Within PBEsol, TaSiC₂ in P3m1 is found to have a lattice constant a of 3.208 Å and a lattice constant c of 21.79 Å. CoAuAgGa in P4mm was studied in PET-OMat-S (machine-learned potential), where its bulk modulus equals 113 GPa.